r2SCAN run on Br6 Cl2 Li6 Mg1 in Cm finished: ε_∞ = 2.58, lowest optical phonon frequency at Γ = 39 cm-1, highest zone-centre vibrational frequency including the LO shift = 410 cm-1
r2SCAN run on B2 Cs1 O6 Ta1 in R-3m finished: ε_∞ = 3.17, lowest optical phonon frequency at Γ = 64 cm-1, highest zone-centre vibrational frequency including the LO shift = 1422 cm-1, average frequency of the IR-active modes = 168 cm-1